With r2SCAN+rVV10, we obtain for Ir4NiPd4 in Imm2 an electronic density of states near the Fermi level (within about 0.4 eV) of 1.367 states/eV per atom and an Ir4Ni5–Ir4Pd5 mixing energy (I4/mmm endmembers as reference) of 16.91 meV atom⁻¹.